Within GGA-PBEsol, Hf0.5Zr0.5O2 with the monoclinic P21/c structure, Er acceptors on 6.25% of the cation sublattice, O-site vacancies (1.56%) providing charge compensation (Hf15Zr15Er2O63 SQS supercell, one configuration, matched to the polar phase's (001) plane at +2% biaxial strain, own lowest-energy orientation) (remark: not checked against measurements) is found to have a total energy difference with respect to the Pca2_1 ferroelectric film of -78.4 meV per formula unit.